DFT results

compound & system & theory & remark & lowest-formation-energy charge state with the Fermi level at the valence band edge of amorphous HfO$_2$ [e] & equilibrium charge state at E$_F$ = E$_C$ in a-HfO$_2$ [e] \\
\hline
hydrogen interstitial close to the amorphous HfO$_2$/amorphous SiO$_2$ interface & 3.4 Å deep in the amorphous SiO$_2$ measured from interface #1, number of bonds: 1 to O for charge +1 e, 1 to Si for charge -1 e & TASK & one site in one model; shallow levels aren't counted & 1 & -1 \\